First-principles data

[r²SCAN] rhombohedral Zr2RhAl3 (21-31) (#166): γ_surf = 2.0 J/m2
[r2SCAN+rVV10] tetragonal LiZr2Sb3 (111) (#115): workfunction = 4.2 eV
[r2SCAN+rVV10] rhombohedral AlSiS (#166): density ρ = 2.25 g cm⁻³, signed distance to the hull of all other phases (positive above) = 24 meV atom⁻¹, cohesion energy = 4.56 eV atom⁻¹
[r²SCAN] tetragonal BeAl2Te4 (100) (#82): ionisation energy = 5.5 eV
[r²SCAN] Mn3Pt (P63/mmc): volume-normalized absorption cross-section of a small spherical particle in water, averaged over λ = 400–700 nm = 12.4 μm² per μm³
[HSE06] orthorhombic PbZn2SnN4 (#31): theoretical smallest direct band-gap energy Eg,dir = 0.60 eV, theoretical SOC-corrected band gap = 0.61 eV, density ρ = 7.63 g cm⁻³, signed distance to the hull of all other phases (positive above) = 276 meV atom⁻¹
[r2SCANh] orthorhombic chromium(II) orthosilicate (Cr2SiO4) (#70): theoretical VBM–CBM gap = 3.5 eV
[r²SCAN] tetragonal Sc3SnO (#127): density ρ = 5.07 g cm⁻³, signed distance to the hull of all other phases (positive above) = 62 meV atom⁻¹, cohesion energy = 5.25 eV atom⁻¹, electronic density of states at the Fermi level N(EF) = 0.61 per eV per atom
[r2SCAN+U] triclinic Na5Mn3Sb2O10 (#1) (remark: without LO-TO splitting): highest Γ-point phonon frequency = 616 cm^-1
[PBE0] monoclinic LiBeBO3 (#14): formation energy = -2.6 eV atom⁻¹
[r²SCAN] monoclinic Sc2Ti2O7 (#12): ion-clamped dielectric constant = 4.28, min ω_opt(Γ) = 102 cm^-1, maximum zone-center phonon frequency with LO-TO splitting = 1001 cm^-1, average frequency of the IR-active modes = 295 cm^-1
[r²SCAN] orthorhombic Ag2ZnGa (#44): total magnetic moment per atom = 0.0 μB per atom
[r²SCAN] monoclinic LiNb10O18 (100) (#14): γ_surf = 1.2 J/m2
[AMSET without the carriers' screening of phonons (r2SCAN's bands fitted to HSE06's, with spin-orbit coupling)] MgSc2Te4 (Fd-3m): polar optical phonon (POP) fraction of intrinsic hole scattering at room temperature = 94 %, AMSET peak σS² along the most favorable axis divided by σS² along the least favorable axis at equal p-type doping and 300 K = 1.0, doping-optimised p-type AMSET power factor along the most favourable axis at room temperature = 6.5 μW/(cm K²), AMSET electrical conductivity at room temperature for a hole concentration of 10¹⁹ cm⁻³ = 86 S/cm, μh (p = 10¹⁹ cm⁻³, 300 K, AMSET) = 54 cm²/Vs
[r2SCAN+rVV10] tetragonal CdBeSe2 (102) (#122): γ_surf = 0.6 J/m2
[r²SCAN] monoclinic Sr2Cu2ZrSe5 (#12): ε∞ (r2SCAN) = 9.56
[Boltzmann equation in r2SCAN+rVV10, with Na's mass set to 6.9] brizziite (sodium antimonate), temperature: 300, mass of: Na, mass: 6.9: average lattice thermal conductivity at room temperature (BTE, r2SCAN) with the atomic mass of one element changed = 14.96 W/m·K, lattice thermal conductivity along the most conductive direction at room temperature (BTE, r2SCAN, atomic mass of one element changed) = 20.17 W/m·K, r2SCAN BTE phonon thermal conductivity κph in the direction of poorest heat conduction at room temperature, with one element assigned a different mass = 4.55 W/m·K, lattice thermal conductivity anisotropy κ_max/κ_min at room temperature with one element's mass changed (BTE, r2SCAN) = 4.43, isotopically pure average lattice thermal conductivity at room temperature (r2SCAN, BTE, one element's mass changed) = 15.05 W/m·K, mean relative phonon linewidth at room temperature (BTE, r2SCAN, one element's mass changed) = 1.28 %
[r2SCAN+U] orthorhombic LiNiTiO4 (#74): total magnetic moment per atom = 0.1 μB per atom
[Boltzmann equation in r2SCAN, with Be's mass set to 65.4] tetragonal Ag2BeSiS4 (#82), temperature: 300, mass of: Be, mass: 65.4: average lattice thermal conductivity at room temperature (BTE, r2SCAN) with the atomic mass of one element changed = 1.13 W/m·K, lattice thermal conductivity along the most conductive direction at room temperature (BTE, r2SCAN, atomic mass of one element changed) = 1.21 W/m·K, r2SCAN BTE phonon thermal conductivity κph in the direction of poorest heat conduction at room temperature, with one element assigned a different mass = 0.98 W/m·K, lattice thermal conductivity anisotropy κ_max/κ_min at room temperature with one element's mass changed (BTE, r2SCAN) = 1.24, isotopically pure average lattice thermal conductivity at room temperature (r2SCAN, BTE, one element's mass changed) = 1.14 W/m·K, mean relative phonon linewidth at room temperature (BTE, r2SCAN, one element's mass changed) = 3.38 %
[r²SCAN] monoclinic HfZr5N6 (#12): formation energy = -1.9 eV atom⁻¹
[r2SCAN+rVV10] trigonal Ti4InAlN2 (#164): phonon mean free path at 50% cumulative lattice thermal conductivity at room temperature (BTE, r2SCAN) = 35.6 nm, four-phonon contribution to the total scattering rate of heat-carrying phonons at room temperature (BTE, r2SCAN) = 5.6 %
[Boltzmann equation in r2SCAN, with Be's mass set to 112.4] monoclinic Be2Ge2AsP3 (#5), temperature: 300, mass of: Be, mass: 112.4: off-diagonal share of the phonon thermal conductivity at room temperature from r2SCAN Boltzmann transport with one atomic species assigned a different mass = 0.16 %, 4-phonon to total scattering rate ratio τ_4ph⁻¹/τ_tot⁻¹ for heat-carrying modes with one element's mass rescaled (phonon BTE, r2SCAN, 300 K) = 5.0 %, κ-weighted median phonon MFP at room temperature with mass substitution on one element (Boltzmann transport, r2SCAN meta-GGA) = 305.5 nm, lattice thermal conductivity along the a axis at room temperature from the Boltzmann transport equation in r2SCAN with the atomic mass of one element changed = 32.23 W/m·K, κL along b at room temperature (r2SCAN, phonon BTE, modified mass for one element) = 31.12 W/m·K, c-axis lattice thermal conductivity at room temperature from the Boltzmann transport equation in r2SCAN with the atomic mass of one element altered = 33.90 W/m·K
[r²SCAN] palmierite-type Ba3Nb2O8: shear modulus = 28 GPa, elastic modulus = 73 GPa
[rev-vdW-DF2] In2SnSe4 (Cccm): volume = 28 Å3/atom